Simulation summary

HSE06 ΔSCF on r2SCAN+rVV10 geometries predicts that an N atom (in C4H12NSi; bonded to 2 C and Si, and to Ga of the surface) of reacted SiMe2(NMe2)2 (split into C4H12NSi (on Ga and O) and C2H6N (on Ga)) on adsorbate-free β-Ga2O3(010) (θ = 0.73 nm⁻²) (remark: its lab check passed, but had no case like this; the surface is metastable, as it has a lower form; other products may be lower) has a BE(N 1s) relative to E_vac of the surface prior to adsorption (single-line experimental calibration) of 405.50 eV.
DD-r2SCAN gives Al on Si's site next to C on Si's site in 4H-SiC (P63mc) (in its lowest form at each charge) (remark: not checked against measurements) a (0/-) defect level above the top of the valence band of 0.59 eV, a pressure derivative of the (0/-1) level position above the valence-band maximum of 0 meV/GPa and a pressure coefficient of the depth of the (0/-1) charge transition level below the conduction band edge of 3 meV/GPa.
RPBE//rev-vdW-DF2 gives the reaction Ti(Cp)* → Ti* + (Cp)* on Si/Ti-terminated Ti5Si3(0001) a forward activation barrier from the adsorbed reactant of 1.82 eV.
r2SCAN with half a core hole gives an O atom (neighbours Ga at 1.89 Å (which has 4 O), Ga at 1.90 Å (4 O), Zn at 2.14 Å (4 O), Zn at 2.28 Å (5 O)) in amorphous Ga-Zn-O with Ga:Zn = 1:1 (undefected host, quenched structure no. 4, broadening width 1 eV, energies corrected to reproduce the experimental peak in ZnO) (remark: such values missed their lab check; a learned potential made the glass) an O K-edge onset energy (σ = 0.25 Mb) of 532.82 eV, an intensity-weighted mean energy of the O K-edge absorption (528–548 eV) of 538.74 eV, an O K-edge NEXAFS peak position (1st of 2) of 535.5 eV and an O K-edge XAS peak position (peak 2 of 2) of 537.4 eV.
LDA on r2SCAN+rVV10 geometries predicts that wurtzite Al0.86B0.14N(0001) sandwiched between short-circuited N-terminated WN(0001) electrodes (8 cation layers thick, ordered alloy with zigzag minority-cation chains, NiAs-type WN strained to match the film, abrupt interfaces, single domain) (remark: the same calculation in HSE06 missed its lab check; the electrode is strained by up to 5.5%; an electrode reconstructed) has an electron Schottky barrier height with polarization pointing away from the interface of 3.77 eV, an electron SBH at the interface on the head side of the polarization vector of 4.21 eV, an EF − EV at the interface that the polarisation points away from of 0.80 eV and a φBp at the interface where P points from the film into the electrode of 0.35 eV.
HSE06 (partly with r2SCAN force constants) + T-matrix predicts that a Br dopant on an As site in GaAs (q = +2) (remark: not checked against measurements; the defect's scattering is probably a little low; a charged defect's resonance can depend on the cell's size) has a lowest resonance frequency of phonon scattering from scattering phase shifts, sharp and broad resonances alike of 2.7 THz.
r2SCAN on r2SCAN+rVV10 geometries gives a C atom (bonded to H and 2 O) of intact adsorbed HCOOH on clean Cu2O(111) surface (θ = 0.81 nm⁻²) (remark: another termination may be more stable; the surface is metastable, as it has a lower form; partly dissociated, with a bond stretched by over 18%; includes a rearrangement of the slab) a ground-state Bader charge of C of 1.65 e.
r2SCAN gives Ir on Ge's site in diamond-cubic Ge (Fd-3m) (in its lowest form at each charge) (remark: the spin is unsure; one charge would lose its carrier to a band) a (0/-) defect level above the top of the valence band of 0.44 eV, a pressure derivative of the (0/-1) level position above the valence-band maximum of 2 meV/GPa and a pressure coefficient of the depth of the (0/-1) charge transition level below the conduction band edge of 45 meV/GPa.